amorphous InGaZnO4 of low density (5.24 g/cm³), O atom (bonded to 4 In at 2.06 to 2.64 Å), defect-free, quenched sample 3 / LAK on r²SCAN geometries (remark: such values missed their lab check; a learned potential made the glass) / ¹⁷O QCC (C_Q): 2.39 MHz